Simulation summary

formula	case	functional	remark	result
amorphous SrTiO3	reaction Sr-O + H2 → Sr-H + H-O of one molecule with one Sr-O bond, at one 2.36 Å bond picked as typical, with the attacked Sr bonded to 8 O, and the leaving O to 1 Ti and 3 Sr at angles of 102°, 110° and 118° to the bond	transition-state theory on r2SCAN+rVV10	not checked against measurements; a learned potential made the glass; other bonds change too; the search is unsure in glasses with a metal; reducing the cations instead may be far more favourable; the attacked bond doesn't fully break; no tunnelling or back reaction	lg r at 400 °C (reaction frequency r per bond in s⁻¹, gas uptake equilibrated at 1 bar) -7.2; lg r at 900 °C (reaction frequency r per bond in s⁻¹, gas uptake equilibrated at 1 bar) -1.3
ZnSnO₃ in the amorphous state	reaction Zn-O + NH3 → Zn-NH2 + H-O of one molecule with one Zn-O bond, one scissile bond of 2.01 Å picked for a low-energy TS, attacked Zn centre bearing 4 O, departing O bearing 2 Sn and 1 Zn at 98° and 132° to the scissile bond	transition-state theory on r2SCAN+rVV10	not checked against measurements; a learned potential made the glass; other bonds change too; the search is unsure in glasses with a metal; rough, as the saddle's unstable mode wasn't resolved; the energy may include a settling of the glass; a higher saddle may lie on the way; no tunnelling or back reaction	lg r at 400 °C (reaction frequency r per bond in s⁻¹, gas uptake equilibrated at 1 bar) -1.4; lg r at 900 °C (reaction frequency r per bond in s⁻¹, gas uptake equilibrated at 1 bar) 1.0
amorphous Y2O3	reaction Y-O + NH3 → Y-NH2 + H-O of one molecule with one Y-O bond, at one 2.44 Å bond picked as typical, with the attacked Y bonded to 6 O, and the leaving O to 4 Y at angles of 100°, 106° and 142° to the bond	transition-state theory on r2SCAN+rVV10	not checked against measurements; a learned potential made the glass; other bonds change too; the search is unsure in glasses with a metal; the attacked bond doesn't fully break; counted from a lower form of the glass; no tunnelling or back reaction	lg r at 400 °C (reaction frequency r per bond in s⁻¹, gas uptake equilibrated at 1 bar) -6.2; lg r at 900 °C (reaction frequency r per bond in s⁻¹, gas uptake equilibrated at 1 bar) -1.5
Al₃O₃N in the amorphous state	reaction Al-N + H2 → Al-H + H-N of one molecule with one Al-N bond, for cleavage of one typical Al–N bond of length 1.85 Å, Al center bound to 2 O and 2 N, departing N bound to 4 Al, angles at N of 85°, 107° and 125° to the bond	transition-state theory on r2SCAN+rVV10	not checked against measurements; a learned potential made the glass; other bonds change too; the search is unsure in glasses with a metal; the attacked bond doesn't fully break; no tunnelling or back reaction	lg r at 400 °C (reaction frequency r per bond in s⁻¹, gas uptake equilibrated at 1 bar) -13.8; lg r at 900 °C (reaction frequency r per bond in s⁻¹, gas uptake equilibrated at 1 bar) -5.2
InGaZnO₄ in the amorphous state	reaction Ga-O + NH3 → Ga-NH2 + H-O of one molecule with one Ga-O bond, at one 1.91 Å bond of the attacked GaO5 unit, selected for low transition-state energy, the leaving O bound to 2 Ga and 1 In at 104° and 105° from the bond	transition-state theory on r2SCAN+rVV10	not checked against measurements; a learned potential made the glass; other bonds change too; may be several orders of magnitude too high; the search is unsure in glasses with a metal; rough, as the saddle's unstable mode wasn't resolved; no tunnelling or back reaction	lg r at 25 °C (reaction frequency r per bond in s⁻¹, gas uptake equilibrated at 1 bar) -4.1
hydrogenated amorphous silicon, with 10% H (modelled as H12Si108)	reaction Si-H + HBr → Si-Br + H2 of one molecule with one Si-H bond, at one 1.49 Å bond picked for a low transition state, with the attacked Si bonded to H at 1.49, Si at 2.37, Si at 2.42 and Si at 2.48 Å, and the leaving H to 1 Si	transition-state theory on r2SCAN+rVV10	not checked against measurements; a learned potential made the glass; other bonds change too; some cells of the glass have a lower form; may be several orders of magnitude too high; the highest of 3 saddles; a higher saddle may lie on the way; the gap nearly closes, so one determinant may be unreliable; no tunnelling or back reaction	lg r at 25 °C (reaction frequency r per bond in s⁻¹, gas uptake equilibrated at 1 bar) 1.0